DFT results

When the band of the N-H stretch of weakly hydrogen-bonded NH2 bonded to Si (one mode per cell) at the reacting site before the step N-HfCl2(NH2)* + NH3 → N-HfCl(NH2)2* + HCl (earlier: HfCl4 binds at N-H and loses Cl as HCl, then NH3 replaces the grafted group's Cl with NH2, releasing HCl) on β-Si3N4(0001) functionalized with NH2 at 6.0/nm² and NH at 6.0/nm² (1.5 nm² supercell) is calculated with r2SCAN+rVV10 (remark: such values missed their lab check in r2SCAN+rVV10), the harmonic wavenumber is 3362 cm-1 and the harmonic wavenumber with D in place of H is 2444 cm-1.
When Si substituting for Ga adjacent to Al substituting for Ga in gallium nitride (GaN) (charge +1, Cs symmetry, local vibrational mode: the 3rd highest of 9 found about its light atoms, mainly a stretch of N-Si) is calculated with HSE06 at r2SCAN's lattice (remark: further local modes may be missing; may lie within the host's longitudinal optical band), the harmonic wavenumber is 780 cm-1.
When the band of the O-H stretch of OH bonded to Al (the lower in wavenumber of 2 such; one mode per cell) at the reacting site before the step O-H* + HfCl4 → O-HfCl3* + HCl on amorphous Al2O3 with 7.2 OH per nm² (1.1 nm² cell) is calculated with GGA-PBEsol (remark: such values missed their lab check in r2SCAN+rVV10; one small patch, and a learned potential made the glass; other bonds also changed, which the equation doesn't show), the harmonic wavenumber is 3748 cm-1.
We ran r2SCAN+rVV10 on the band of the Hf-N stretch of N bonded to two C and Hf (mixed with the N-C stretch of CH2 bonded to C and N; the 2nd highest in wavenumber of 3 such; one mode per cell) at the reacting site after the step O-H* + Hf(NEtMe)4 → O-Hf(NEtMe)3* + HNEtMe on amorphous SiO2 with a surface OH density of 4.1 nm⁻² (1.5 nm² supercell) (remark: such values missed their lab check in r2SCAN+rVV10; one small patch, and a learned potential made the glass; the product may have lower forms) and found that its harmonic wavenumber is 534 cm-1 and its harmonic wavenumber with D in place of H is 481 cm-1.
When the band of the symmetric C-H stretch of CH3 bonded to C (2 modes per cell) at the reacting site before the step O-H* + O-SiH2(NEt2)* → (O)2SiH2* + HNEt2 (earlier: SiH2(NEt2)2 binds at O-H and loses NEt2 as HNEt2) on amorphous InGaZnO4 with a surface OH density of 6.9 nm⁻² (1.2 nm² supercell) is calculated with r2SCAN+rVV10 (remark: such values missed their lab check in r2SCAN+rVV10; one small patch, and a learned potential made the glass), the harmonic wavenumber (intensity-weighted mean) is 3017 cm-1, the anharmonic wavenumber (Morse estimate) is 2890 cm-1 and the harmonic wavenumber with D in place of H is 2167 cm-1.
When the band of the umbrella of CH3 bonded to O (one mode per cell) at the reacting site before the step OMe* + H* → MeOH (earlier: MeOH dissociates at a bond to H) on bare (110)-oriented Mo (1.1 nm² supercell) is calculated with rev-vdW-DF2 (remark: such values missed their lab check in r2SCAN+rVV10), the harmonic wavenumber is 1401 cm-1.
When the band of the antisymmetric Hf-O stretch of OH bonded to two Hf (mixed with the antisymmetric Hf-O stretch of O bonded to two Hf and Mo; 2 modes per cell) at the reacting site before the step O-H* + O-MoO2Cl* → (O)2MoO2* + HCl (earlier: MoO2Cl2 binds at O-H and loses Cl as HCl) on hydroxylated monoclinic HfO2(001) (bridging OH density 7.6 nm⁻²) (1.1 nm² supercell) is calculated with rev-vdW-DF2 (remark: such values missed their lab check in r2SCAN+rVV10; less sure, as it couples to atoms that were held), the harmonic wavenumber (intensity-weighted mean) is 524 cm-1.
When the band of the symmetric C-H stretch of CH3 bonded to N (2 modes per cell) at the reacting site after the step SiMe3(NMe2) → SiMe3* + NMe2* on bare Ag(111) (1.2 nm² cell) is calculated with r2SCAN+rVV10 (remark: such values missed their lab check in r2SCAN+rVV10; the product may have lower forms), the harmonic wavenumber (intensity-weighted mean) is 2902 cm-1, the anharmonic wavenumber (Morse estimate) is 2761 cm-1 and the harmonic wavenumber with D in place of H is 2080 cm-1.
We ran HSE06 at r2SCAN's lattice on Si substituting for Zr adjacent to Hf substituting for Zr in monoclinic zirconia [P2_1/c] (charge -1, C1 symmetry, local vibrational mode: the highest of 2, mainly a stretch of O-Si) (remark: its lab check passed, but had no case like this) and found that its harmonic wavenumber is 874 cm-1.
When the band of the less bonded S-H stretch of hydrogen-bonded SH2 bonded to Zn (one mode per cell) at the reacting site before the step S-H* + SiMe3(NMe2) → S-SiMe3* + HNMe2 on zinc-blende ZnS(110) with 1 ML of H2S (one per surface Zn), one-third dissociated into SH and H (1.2 nm² supercell) is calculated with r2SCAN+rVV10, the harmonic wavenumber is 2447 cm-1 and the harmonic wavenumber with D in place of H is 1757 cm-1.
When a N self-interstitial adjacent to Ga substituting for Al in aluminum nitride (AlN) (charge +3, C1 symmetry, local vibrational mode: the only one, mainly a stretch of N-N) is calculated with r²SCAN (remark: the structure may be metastable in r2SCAN), the harmonic wavenumber is 2147 cm-1, the harmonic wavenumber (¹⁵N in place of ¹⁴N at the defect's N) is 2112 cm-1 and the harmonic wavenumber (¹⁵N in place of ¹⁴N at an N 1.13 Å from the defect's N) is 2109 cm-1.
When the band of the umbrella of CH3 bonded to C (2 modes per cell) at the reacting site after the step Si-H* + Hf(MeCp)2Me(OMe) → Si-Hf(MeCp)2(OMe)* + CH4 on Si(100)-(2×1):H with one H bonded to each Si of every dimer (1.2 nm² supercell) is calculated with r2SCAN+rVV10 (remark: the product may have lower forms), the harmonic wavenumber (intensity-weighted mean) is 1394 cm-1.
We ran r2SCAN+rVV10 on the band of the antisymmetric deformation of SiH3 bonded to Si (2 modes per cell) at the reacting site after the step Si2H6(g) → Si2H5* + H* (at the two atoms of one dimer (bare Si and bare Si)) on adsorbate-free Si0.5Ge0.5(001)-2×1 (2.5 nm² supercell) (remark: the product may have lower forms) and found that its harmonic wavenumber (intensity-weighted mean) is 932 cm-1 and its harmonic wavenumber with D in place of H is 670 cm-1.
When the band of the bend of CH bonded to two C and W (the lower in wavenumber of 2 such; 2 modes per cell) at the reacting site after the step RuCp2 → Ru(C5H5)* + C5H5* on bare (110)-oriented W (1.1 nm² supercell) is calculated with GGA-PBEsol (remark: such values missed their lab check in r2SCAN+rVV10; the product may have lower forms), the harmonic wavenumber (intensity-weighted mean) is 689 cm-1.
We ran rev-vdW-DF2 on the band of the rock of CH3 bonded to Pt (6 modes per cell) at the reacting site after the step Pt(MeCp)Me3 → C9H15Pt* + H* (Pt(MeCp)Me3 dissociates at a C-H bond of the ring's methyl) on bare (0001)-oriented Ru (1.0 nm² supercell) (remark: such values missed their lab check in r2SCAN+rVV10; the product may have lower forms) and found that its harmonic wavenumber (intensity-weighted mean) is 849 cm-1.
We ran HSE06 at r2SCAN's lattice on Li on Zn's site in wurtzite ZnO [P63mc] (charge -1, C3v symmetry, local vibrational mode: the 2nd highest of 2, in a phonon gap) (remark: its lab check passed, but had no case like this) and found that its harmonic wavenumber is 350 cm-1.
We ran PBEsol at r2SCAN's lattice on Ge substituting for La adjacent to Al substituting for La in A-type lanthanum oxide (charge -1, C1 but nearly Cs symmetry, local vibrational mode: the highest of 4, mainly a stretch of O-Al) (remark: its lab check passed, but had no case like this) and found that its harmonic wavenumber is 689 cm-1.
We ran r²SCAN on an interstitial H atom adjacent to Sn substituting for In in indium phosphide (InP) (charge 0, C3v symmetry, local vibrational mode: the 2nd highest of 4, a bend or wag of H across its bond to P, 2-fold degenerate) and found that its harmonic wavenumber is 773 cm-1, its harmonic wavenumber (64-site cell, one k-point) is 773 cm-1 and its harmonic wavenumber (D in place of the defect's H) is 556 cm-1.
We ran PBEsol at r2SCAN's lattice on a Se-site vacancy adjacent to N substituting for Se in zinc selenide (ZnSe) (charge -1, Cs symmetry, local vibrational mode: the 3rd highest of 4, mainly a stretch of Zn-N) (remark: the structure may be metastable in r2SCAN) and found that its harmonic wavenumber (64-site cell, one k-point) is 495 cm-1.
When Al on Sc's site next to N on O's site in cubic Sc2O3 [Ia-3] (charge +4, C1 symmetry, local vibrational mode: the 5th highest of 6 found about its light atoms, mostly of atoms other than the defect's N and Al) is calculated with r²SCAN (remark: its lab check passed, but had no case like this; may lie within the host's longitudinal optical band), the harmonic wavenumber is 735 cm-1.
We ran r²SCAN on Si substituting for Ga adjacent to Be substituting for Ga in gallium arsenide (GaAs) (charge 0, Cs symmetry, local vibrational mode: the 2nd highest of 6) and found that its harmonic wavenumber is 469 cm-1 and its harmonic wavenumber (64-site cell, one k-point) is 467 cm-1.
We ran r²SCAN on P substituting for Si adjacent to Cl substituting for C in 4H-silicon carbide [P6_3mc] (4H polytype, charge 0, Cs symmetry, local vibrational mode: the highest of 3, mostly of atoms other than the defect's P, in a phonon gap) (remark: its lab check passed, but had no case like this) and found that its harmonic wavenumber is 673 cm-1 and its harmonic wavenumber (¹³C in place of ¹²C at a C 1.81 Å from the defect's P) is 655 cm-1.